Calculated properties

formula	space group	system	theory	isotropic component of the boron-11 hyperfine interaction [MHz]	¹¹B anisotropic hyperfine constant b (A∥ = a + 2b) [MHz]	e²qQ/h for ¹¹B [MHz]	local spin population from Voronoi analysis [electrons]
h-BN	P6₃/mmc	complex formed by a H interstitial defect and a B-site vacancy, at the measured lattice, charge -1, spin 1/2, about C2v symmetry, nucleus: B with 3 N at 1.39 to 1.47 Å, 1.39 Å from the atom with the most spin, mean of 2 alike	PBEsol on HSE06 geometries	-4.94	3.08	3.33	0.000